Computed values

RbNiO₆I [P312], at a pressure of 1.5 GPa; DFT (PBEsol); average volume per atom 14.8 Å³ per atom
Rb2SnH5F [I4mm], +2.25% uniaxial strain along [100], other dimensions held; PBEsol+D3(BJ); calculated smallest direct gap 2.051 eV